Relaxed structures from a DFT study of Fe on Ga's site at the Sb core of the 90° Shockley partial in GaSb (F-43m)

They can include metastable forms and reference structures, such as a clean host or a free molecule. Learned potentials proposed many of the starting structures, and made any amorphous part.

The defect in the dipole's cell (FeGa287Sb288, net moment 3.2 μB), relaxed in r2SCAN:
576
Lattice="21.2393 -21.3152 0.0118 23.7565 21.3152 -0.032 0 0 17.3492" pbc="T T T"
Sb 22.116 -18.205 0.012
Ga 24.593 -17.308 0.011
Sb 24.484 -14.651 0.008
Sb 16.974 -14.632 0.008
Ga 19.481 -13.747 0.011
Ga 26.952 -13.719 0.002
Sb 11.883 -11.089 0.017
Sb 19.442 -11.084 0.008
Sb 26.917 -11.078 0
Ga 21.951 -10.204 0.005
Sb 29.425 -7.567 -0.004
Sb 21.982 -7.544 0.007
Ga 24.489 -6.655 0.003
Ga 31.917 -6.704 0.016
Ga 9.305 -6.62 0.016
Ga 16.982 -6.642 0
Sb 31.966 -4.059 0.024
Sb 39.194 -4.095 -0.014
Sb 9.213 -3.953 0.017
Sb 24.607 -3.995 0.002
Ga 4.146 -3.103 0.018
Ga 19.654 -3.105 0.001
Ga 27.118 -3.099 -0.003
Sb 20.011 -0.458 0.001
Ga 1.224 0.45 0.034
Sb 22.864 3.103 -0.002
Sb 38.347 3.075 0.007
Sb 15.522 3.232 0
Ga 25.393 4.005 -0.001
Ga 40.84 4.021 -0.015
Ga 18.001 4.055 0.001
Sb 33.105 6.611 0.014
Sb 18.071 6.688 0.006
Sb 25.509 6.664 -0.001
Ga 28.034 7.539 0.004
Ga 35.633 7.532 -0.008
Ga 20.556 7.564 -0.002
Sb 13.123 10.182 -0.015
Sb 20.577 10.211 0.003
Sb 28.068 10.206 -0.001
Ga 15.607 11.051 0.027
Ga 23.065 11.108 -0.007
Ga 30.585 11.096 0.011
Sb 23.023 13.765 -0.009
Sb 30.557 13.768 -0.005
Ga 18.048 14.58 -0.013
Ga 25.516 14.655 -0.012
Sb 25.406 17.314 -0.018
Ga 20.392 18.183 -0.015
Sb 3.767 -0.446 0.098
Ga 8.596 0.432 0.079
Ga 33.113 3.918 0.082
Sb 15.576 13.689 0.072
Ga 34.454 -3.205 0.183
Ga 14.95 0.672 0.337
Sb 34.881 -0.618 0.734
Ga 12.66 0.661 1.337
Sb 37.577 -0.645 1.904
Sb 13.227 -3.857 2.004
Sb 11.878 3.153 2.025
Sb 30.625 -11.099 2.146
Ga 13.173 -6.547 2.095
Ga 15.856 -3.044 2.142
Sb 31.22 -0.551 2.132
Ga 26.286 0.453 2.093
Ga 42.501 0.471 2.14
Ga 7.031 4.056 2.121
Ga 14.292 4.144 2.133
Ga 9.417 7.589 2.099
Ga 24.116 18.195 2.147
Sb 18.381 -18.191 2.176
Ga 20.871 -17.294 2.181
Sb 20.747 -14.64 2.176
Sb 28.187 -14.621 2.153
Ga 15.667 -13.774 2.177
Ga 23.239 -13.757 2.173
Sb 15.658 -11.09 2.17
Sb 23.196 -11.101 2.17
Ga 33.126 -10.284 2.162
Ga 10.624 -10.161 2.192
Ga 18.178 -10.198 2.179
Ga 25.684 -10.207 2.172
Sb 33.11 -7.659 2.169
Sb 25.708 -7.557 2.17
Sb 10.635 -7.463 2.179
Sb 18.213 -7.526 2.186
Ga 20.74 -6.653 2.178
Ga 28.201 -6.681 2.162
Sb 5.454 -3.968 2.195
Sb 20.865 -3.99 2.184
Sb 28.29 -4.032 2.163
Ga 37.976 -3.254 2.168
Ga 30.773 -3.16 2.186
Ga 23.392 -3.092 2.169
Ga 7.963 -3.022 2.229
Sb 16.412 -0.428 2.243
Sb 23.732 -0.443 2.151
Ga 18.905 0.447 2.202
Ga 5.079 0.458 2.249
Sb 34.371 2.987 2.246
Sb 4.593 3.103 2.169
Sb 19.155 3.103 2.172
Sb 26.655 3.1 2.152
Ga 29.237 3.948 2.16
Ga 36.93 3.906 2.161
Ga 21.653 3.999 2.169
Sb 29.308 6.629 2.162
Sb 36.906 6.601 2.152
Sb 21.77 6.656 2.167
Sb 14.353 6.755 2.17
Ga 31.852 7.5 2.202
Ga 16.849 7.56 2.175
Ga 24.27 7.558 2.166
Sb 16.854 10.194 2.189
Sb 24.308 10.219 2.165
Sb 31.872 10.198 2.177
Ga 19.332 11.088 2.171
Ga 26.815 11.111 2.165
Sb 19.287 13.735 2.169
Sb 26.788 13.777 2.16
Ga 21.762 14.637 2.161
Ga 29.297 14.681 2.166
Sb 21.646 17.291 2.151
Sb 23.767 20.854 2.157
Ga 35.577 -6.785 2.275
Sb 35.527 -4.154 2.381
Sb 7.669 -0.358 2.414
Fe 33.569 0.509 2.71
Sb 12.669 -0.377 3.87
Ga 12.075 -2.974 4.226
Sb 41.209 -0.459 4.245
Ga 29.917 0.4 4.217
Ga 38.623 0.449 4.177
Ga 10.675 4.104 4.224
Sb 22.123 -18.202 4.348
Sb 24.477 -14.654 4.343
Sb 16.968 -14.649 4.34
Ga 19.477 -13.76 4.343
Ga 26.957 -13.767 4.337
Sb 19.444 -11.098 4.341
Sb 26.904 -11.121 4.336
Ga 29.387 -10.252 4.321
Ga 14.393 -10.155 4.329
Ga 21.952 -10.215 4.34
Sb 21.986 -7.555 4.339
Sb 29.38 -7.621 4.331
Sb 14.41 -7.461 4.303
Ga 31.88 -6.842 4.338
Ga 24.488 -6.657 4.336
Sb 31.87 -4.229 4.334
Sb 24.607 -4.001 4.333
Ga 19.62 -3.083 4.349
Ga 27.111 -3.108 4.327
Sb 27.404 -0.458 4.294
Ga 1.242 0.459 4.327
Sb 30.475 3.029 4.344
Sb 15.442 3.101 4.278
Sb 22.879 3.104 4.333
Sb 38.312 3.101 4.307
Sb 8.204 3.226 4.323
Ga 17.929 3.984 4.334
Ga 25.409 4 4.32
Ga 40.832 4.004 4.305
Sb 18.04 6.639 4.342
Sb 10.655 6.734 4.253
Sb 25.525 6.666 4.327
Ga 20.53 7.531 4.334
Ga 35.632 7.511 4.329
Ga 13.13 7.598 4.337
Ga 28.051 7.553 4.324
Sb 13.117 10.221 4.342
Sb 20.563 10.185 4.333
Sb 28.093 10.229 4.327
Ga 23.05 11.091 4.333
Ga 30.615 11.142 4.335
Sb 23.011 13.749 4.329
Sb 30.621 13.832 4.327
Ga 18.048 14.602 4.345
Ga 25.502 14.64 4.325
Sb 25.383 17.298 4.318
Ga 20.397 18.205 4.312
Ga 24.6 -17.304 4.35
Sb 11.883 -11.103 4.354
Ga 16.956 -6.605 4.352
Ga 9.388 -6.499 4.357
Sb 39.203 -4.066 4.355
Sb 17.046 -3.932 4.363
Sb 9.411 -3.787 4.359
Ga 4.113 -3.117 4.35
Sb 3.752 -0.457 4.351
Sb 19.991 -0.437 4.423
Ga 15.154 0.43 4.392
Ga 22.543 0.453 4.358
Ga 33.109 3.865 4.416
Sb 33.104 6.577 4.394
Ga 15.617 11.039 4.364
Sb 15.595 13.667 4.401
Ga 34.267 -3.246 4.563
Ga 8.786 0.659 4.685
Sb 33.756 -0.657 5.057
Ga 11.069 0.648 5.692
Sb 31.137 -0.683 6.293
Sb 37.651 -0.502 6.426
Ga 42.482 0.455 6.414
Sb 11.823 3.137 6.372
Ga 9.427 7.574 6.442
Sb 18.356 -18.203 6.51
Ga 20.853 -17.308 6.516
Sb 20.736 -14.65 6.516
Sb 28.186 -14.613 6.521
Ga 23.231 -13.768 6.515
Ga 15.699 -13.744 6.508
Sb 15.672 -11.072 6.493
Sb 23.186 -11.111 6.512
Sb 30.629 -11.105 6.487
Ga 33.117 -10.253 6.523
Ga 10.624 -10.167 6.521
Ga 18.192 -10.196 6.507
Ga 25.675 -10.221 6.503
Sb 25.692 -7.573 6.507
Sb 33.108 -7.628 6.531
Sb 10.633 -7.47 6.522
Sb 18.227 -7.533 6.503
Ga 20.751 -6.656 6.506
Ga 28.184 -6.714 6.502
Ga 13.168 -6.552 6.492
Sb 28.243 -4.073 6.506
Sb 5.427 -4.001 6.509
Sb 20.877 -3.998 6.502
Sb 13.215 -3.859 6.481
Ga 30.731 -3.278 6.488
Ga 37.953 -3.165 6.508
Ga 23.404 -3.1 6.503
Ga 7.924 -3.048 6.506
Sb 23.759 -0.453 6.513
Ga 26.273 0.47 6.483
Sb 4.593 3.116 6.509
Sb 19.131 3.092 6.507
Sb 26.636 3.114 6.497
Ga 14.309 4.003 6.463
Ga 21.645 3.985 6.497
Ga 29.198 3.984 6.475
Ga 37.034 3.98 6.519
Ga 7.042 4.067 6.519
Sb 21.763 6.648 6.501
Sb 14.332 6.653 6.485
Sb 29.293 6.654 6.499
Sb 36.948 6.652 6.497
Ga 16.819 7.526 6.509
Ga 24.269 7.543 6.495
Ga 31.829 7.533 6.528
Sb 16.842 10.169 6.53
Sb 24.305 10.205 6.498
Sb 31.864 10.219 6.51
Ga 19.326 11.06 6.502
Ga 26.812 11.092 6.495
Sb 19.295 13.706 6.497
Sb 26.777 13.757 6.492
Ga 21.76 14.643 6.495
Ga 29.282 14.652 6.49
Sb 21.649 17.303 6.484
Ga 24.122 18.206 6.486
Sb 23.793 20.869 6.462
Ga 35.594 -6.799 6.58
Sb 35.557 -4.171 6.647
Ga 15.809 -3.006 6.554
Sb 7.333 -0.432 6.612
Ga 4.853 0.454 6.556
Ga 18.677 0.451 6.582
Sb 34.523 3.041 6.628
Sb 16.074 -0.346 6.737
Ga 35.205 0.449 6.949
Sb 11.066 -0.411 8.204
Ga 30.127 0.436 8.548
Ga 38.893 0.431 8.544
Sb 14.442 -7.514 8.639
Ga 11.714 -3.004 8.553
Sb 27.542 -0.458 8.602
Sb 41.379 -0.467 8.623
Sb 30.477 3.081 8.635
Ga 10.689 4.085 8.558
Sb 10.647 6.712 8.609
Ga 13.134 7.553 8.649
Sb 22.117 -18.206 8.685
Ga 24.593 -17.308 8.686
Sb 24.485 -14.651 8.682
Sb 16.97 -14.638 8.683
Ga 19.478 -13.75 8.686
Ga 26.952 -13.718 8.677
Sb 11.88 -11.098 8.693
Sb 19.44 -11.086 8.683
Sb 26.917 -11.077 8.675
Ga 14.402 -10.193 8.667
Ga 21.949 -10.206 8.681
Ga 29.41 -10.21 8.656
Sb 29.425 -7.566 8.671
Sb 21.981 -7.545 8.682
Ga 24.488 -6.656 8.678
Ga 31.918 -6.705 8.694
Ga 9.304 -6.62 8.69
Ga 16.98 -6.645 8.675
Sb 31.963 -4.057 8.695
Sb 39.201 -4.101 8.652
Sb 9.212 -3.953 8.692
Sb 17.102 -3.983 8.669
Sb 24.606 -3.995 8.68
Ga 4.145 -3.103 8.691
Ga 19.653 -3.107 8.676
Ga 27.116 -3.099 8.671
Sb 20.013 -0.459 8.675
Ga 1.224 0.45 8.706
Ga 22.529 0.455 8.656
Sb 8.268 3.11 8.658
Sb 22.865 3.103 8.67
Sb 38.347 3.06 8.675
Sb 15.523 3.232 8.674
Ga 33.081 3.9 8.731
Ga 25.394 4.004 8.665
Ga 40.841 4.016 8.662
Ga 18.001 4.056 8.675
Sb 33.099 6.598 8.692
Sb 18.07 6.69 8.679
Sb 25.509 6.663 8.67
Ga 28.034 7.538 8.671
Ga 35.627 7.519 8.664
Ga 20.556 7.564 8.671
Sb 13.125 10.18 8.659
Sb 20.577 10.212 8.675
Sb 28.068 10.205 8.671
Ga 15.61 11.046 8.7
Ga 23.065 11.107 8.666
Ga 30.585 11.093 8.682
Sb 15.581 13.681 8.741
Sb 23.022 13.764 8.663
Sb 30.556 13.766 8.668
Ga 18.053 14.574 8.66
Ga 25.516 14.654 8.662
Sb 25.405 17.314 8.654
Ga 20.397 18.182 8.657
Sb 3.767 -0.446 8.771
Ga 8.596 0.432 8.753
Ga 34.465 -3.264 8.866
Ga 14.95 0.673 9.011
Sb 34.986 -0.687 9.384
Ga 12.66 0.662 10.011
Sb 37.627 -0.659 10.596
Sb 13.227 -3.858 10.678
Sb 11.879 3.152 10.699
Sb 28.188 -14.622 10.827
Ga 23.241 -13.755 10.847
Sb 15.648 -11.106 10.845
Sb 23.198 -11.099 10.845
Sb 30.626 -11.101 10.82
Ga 33.127 -10.289 10.836
Ga 25.687 -10.203 10.846
Sb 33.113 -7.665 10.843
Sb 25.713 -7.551 10.845
Ga 28.208 -6.674 10.837
Ga 13.172 -6.548 10.769
Sb 28.3 -4.018 10.839
Ga 38.002 -3.275 10.844
Ga 23.388 -3.094 10.845
Ga 15.855 -3.044 10.817
Sb 31.099 -0.502 10.802
Sb 23.725 -0.444 10.829
Ga 26.275 0.457 10.77
Ga 42.507 0.471 10.812
Sb 4.593 3.102 10.844
Sb 19.156 3.104 10.846
Sb 26.644 3.103 10.827
Ga 36.931 3.854 10.838
Ga 21.655 3.999 10.843
Ga 29.219 3.96 10.834
Ga 7.031 4.055 10.795
Ga 14.292 4.144 10.807
Sb 29.301 6.637 10.837
Sb 36.883 6.566 10.828
Sb 21.77 6.656 10.841
Sb 14.354 6.754 10.844
Ga 9.418 7.587 10.774
Ga 16.85 7.56 10.85
Ga 24.27 7.557 10.84
Sb 24.308 10.219 10.839
Ga 19.333 11.086 10.845
Ga 26.815 11.109 10.838
Sb 19.29 13.733 10.844
Sb 26.788 13.775 10.834
Ga 21.764 14.635 10.835
Ga 29.295 14.681 10.839
Sb 21.649 17.289 10.824
Ga 24.118 18.193 10.822
Sb 23.771 20.853 10.831
Sb 18.385 -18.192 10.851
Ga 20.875 -17.293 10.855
Sb 20.748 -14.64 10.851
Ga 15.653 -13.796 10.852
Ga 10.623 -10.163 10.865
Ga 18.171 -10.208 10.854
Sb 10.634 -7.464 10.854
Sb 18.209 -7.534 10.861
Ga 20.736 -6.657 10.853
Sb 5.453 -3.968 10.868
Sb 20.861 -3.993 10.86
Ga 30.797 -3.16 10.866
Ga 7.961 -3.022 10.903
Sb 16.412 -0.429 10.917
Ga 18.905 0.448 10.876
Ga 5.078 0.458 10.923
Ga 31.845 7.501 10.875
Sb 16.855 10.193 10.865
Sb 31.869 10.199 10.85
Ga 35.588 -6.816 10.952
Sb 34.286 3.006 10.962
Sb 35.557 -4.188 11.054
Sb 7.668 -0.358 11.088
Ga 33.545 0.439 11.293
Sb 12.669 -0.377 12.544
Ga 12.074 -2.973 12.9
Sb 41.226 -0.464 12.92
Ga 29.878 0.438 12.929
Ga 38.65 0.45 12.878
Ga 10.675 4.103 12.898
Sb 10.656 6.733 12.928
Sb 22.126 -18.202 13.023
Ga 24.602 -17.304 13.024
Sb 16.968 -14.65 13.016
Sb 24.478 -14.654 13.017
Ga 19.478 -13.76 13.017
Ga 26.957 -13.767 13.011
Sb 11.881 -11.107 13.027
Sb 19.444 -11.098 13.016
Sb 26.904 -11.121 13.01
Ga 29.387 -10.253 12.995
Ga 14.391 -10.158 13.003
Ga 21.952 -10.214 13.014
Sb 21.986 -7.555 13.013
Sb 29.379 -7.622 13.005
Sb 14.409 -7.463 12.977
Ga 31.88 -6.85 13.01
Ga 24.489 -6.656 13.011
Ga 16.954 -6.607 13.027
Ga 9.387 -6.498 13.03
Sb 31.878 -4.235 13.011
Sb 39.214 -4.073 13.039
Sb 24.607 -4 13.007
Sb 17.044 -3.934 13.037
Sb 9.41 -3.787 13.032
Ga 4.113 -3.118 13.025
Ga 19.617 -3.084 13.024
Ga 27.113 -3.108 13.005
Sb 3.753 -0.458 13.026
Sb 27.384 -0.454 12.98
Ga 1.243 0.459 13.003
Ga 22.54 0.453 13.036
Sb 15.442 3.101 12.952
Sb 22.877 3.104 13.009
Sb 30.442 3.057 13.035
Sb 38.319 3.096 12.991
Sb 8.204 3.226 12.998
Ga 17.93 3.984 13.009
Ga 25.408 4.002 13.002
Ga 40.839 4.004 12.979
Sb 18.04 6.639 13.017
Sb 25.523 6.668 13.003
Ga 20.531 7.531 13.009
Ga 35.629 7.506 13.008
Ga 13.13 7.595 13.011
Ga 28.049 7.553 13.005
Sb 13.119 10.218 13.016
Sb 20.563 10.184 13.009
Sb 28.092 10.229 13.003
Ga 15.62 11.032 13.043
Ga 23.05 11.09 13.009
Ga 30.613 11.144 13.008
Sb 23.011 13.748 13.005
Sb 30.62 13.834 13
Ga 18.053 14.595 13.022
Ga 25.503 14.639 13
Sb 25.383 17.297 12.993
Ga 20.406 18.199 12.989
Sb 19.989 -0.437 13.098
Ga 15.154 0.43 13.066
Ga 33.065 3.892 13.144
Sb 33.093 6.591 13.076
Sb 15.601 13.659 13.085
Ga 34.288 -3.288 13.219
Ga 8.785 0.658 13.359
Sb 33.797 -0.695 13.744
Ga 11.069 0.648 14.366
Sb 31.151 -0.674 14.954
Sb 11.823 3.136 15.047
Sb 37.66 -0.502 15.106
Ga 42.484 0.456 15.097
Ga 14.309 4.003 15.138
Ga 9.428 7.573 15.116
Sb 23.795 20.868 15.139
Sb 18.359 -18.202 15.186
Ga 20.855 -17.307 15.189
Sb 20.737 -14.649 15.19
Sb 28.186 -14.613 15.196
Ga 23.233 -13.767 15.188
Ga 15.7 -13.743 15.184
Sb 15.672 -11.07 15.168
Sb 23.187 -11.11 15.186
Sb 30.63 -11.105 15.161
Ga 33.118 -10.255 15.196
Ga 10.624 -10.165 15.194
Ga 18.192 -10.195 15.182
Ga 25.677 -10.219 15.177
Sb 25.694 -7.57 15.181
Sb 33.109 -7.63 15.205
Sb 10.633 -7.469 15.195
Sb 18.228 -7.532 15.177
Ga 20.751 -6.656 15.18
Ga 28.188 -6.71 15.177
Ga 13.168 -6.551 15.166
Sb 28.252 -4.068 15.18
Sb 5.427 -4.001 15.184
Sb 20.876 -3.997 15.176
Sb 13.215 -3.858 15.154
Ga 30.744 -3.277 15.164
Ga 37.954 -3.165 15.184
Ga 23.403 -3.1 15.178
Ga 7.924 -3.049 15.181
Ga 15.809 -3.005 15.229
Sb 23.755 -0.452 15.191
Ga 4.853 0.454 15.231
Ga 26.268 0.472 15.176
Sb 4.593 3.116 15.184
Sb 19.131 3.092 15.182
Sb 26.632 3.116 15.181
Ga 21.644 3.986 15.174
Ga 29.193 3.986 15.19
Ga 37.035 3.984 15.198
Ga 7.042 4.067 15.194
Sb 21.763 6.648 15.177
Sb 14.332 6.652 15.16
Sb 29.291 6.657 15.183
Sb 36.949 6.655 15.175
Ga 16.82 7.525 15.186
Ga 24.268 7.543 15.173
Ga 31.824 7.547 15.212
Sb 16.843 10.167 15.21
Sb 24.305 10.205 15.174
Sb 31.861 10.228 15.185
Ga 19.327 11.059 15.179
Ga 26.812 11.092 15.172
Sb 19.296 13.705 15.178
Sb 26.777 13.757 15.167
Ga 21.761 14.642 15.171
Ga 29.282 14.652 15.165
Sb 21.651 17.302 15.164
Ga 24.124 18.205 15.163
Ga 35.593 -6.794 15.258
Sb 35.556 -4.165 15.333
Sb 7.333 -0.432 15.288
Ga 18.676 0.451 15.257
Sb 34.523 3.046 15.305
Sb 16.073 -0.346 15.411
Ga 35.227 0.46 15.646
Sb 11.067 -0.411 16.878
Ga 11.714 -3.004 17.227
Ga 38.885 0.442 17.232
Ga 10.689 4.085 17.233
Ga 14.405 -10.187 17.341
Ga 29.41 -10.21 17.33
Sb 14.444 -7.509 17.312
Sb 17.104 -3.98 17.343
Sb 27.561 -0.462 17.274
Sb 41.372 -0.466 17.302
Ga 30.165 0.411 17.282
Ga 22.526 0.456 17.334
Sb 8.268 3.11 17.333
Sb 30.509 3.065 17.323
Sb 10.647 6.713 17.284
Ga 13.133 7.554 17.325
